Calculated properties

Calculations on the (10-10) 1T-palladium ditelluride surface (film thickness 7.1 Å) with PBE yield a mean distance to the nearest neighbour of 2.666 Å, a distance between the film's outermost nuclei of 5.522 Å and a shortest distance between two atoms of 2.662 Å.

Calculations on an atomically thin sheet of Bi3SbTe6 (space group Cm, No. 8) (layer count 1) with HSE06@PBE yield an ionization potential of 5.44 eV.

Calculations on the (10-10) AuCuSb2 surface (space group P-3m1, No. 164) (film thickness 7.4 Å) with LDA (remark: doubtful: it includes the strain energy of another functional's geometry) yield a surface energy of 0.55 J/m².

With PBEsol, we obtain for Al substituting for Ga (AlGa) in In3GaTe4 (space group I-42m, No. 121) (1/4 substitution) a calculated gap between filled and empty levels of 0.000 eV.